r2SCAN on HSE06 geometries gives N on B's site next to a vacancy of B in h-BN (P63/mmc) (at the measured lattice, charge -2, spin 1/2, about C1 symmetry, nucleus: N with 3 B at 1.43 to 1.46 Å, 2.85 Å from the atom with the most spin) (remark: in a test radical the isotropic part was over 25% off the all-electron value) an isotropic ¹⁴N hyperfine coupling a of 1.78 MHz and an axial ¹⁴N hyperfine coupling b (A∥ = a + 2b) of 1.64 MHz.

DD-PBE0 on HSE06 geometries predicts that the Si-vacancy pair (Si_Al–v_N) in 2H-aluminum nitride (charge -3, spin 1/2, about Cs symmetry, nucleus: N with 4 Al at 1.88 to 1.93 Å, 3.8 Å from the atom with the most spin, mean of 2 alike) has an isotropic ¹⁴N hyperfine coupling a of 11.1 MHz, an axial ¹⁴N hyperfine coupling b (A∥ = a + 2b) of 1.57 MHz, a quadrupole coupling eQVzz/h of ¹⁴N of 0.07 MHz and a net spin on the atom (in its Voronoi cell) of 0.034 electrons.

DD-PBE0 on HSE06 geometries predicts that Mn on Ga's site next to a vacancy of Ga in wurtzite GaN (P63mc) (charge +1, spin 2, about C1 symmetry, nucleus: N with 3 Ga at 1.93 Å, 3.89 Å from the atom with the most spin) (remark: a state with opposed spins is lower; the ground state is unsure) has an isotropic ¹⁴N hyperfine coupling a of 8.39 MHz, an axial ¹⁴N hyperfine coupling b (A∥ = a + 2b) of 9.11 MHz, a quadrupole coupling eQVzz/h of ¹⁴N of 3.85 MHz and a net spin on the atom (in its Voronoi cell) of 0.797 electrons.